First-principles data

gas-phase dissociation BMe2(OiPr) → BMe(OiPr) + CH3 by r2SCAN-D4//ωB97X-D3(BJ) (remark: not checked against measurements) → BDE at 0 K 4.00 eV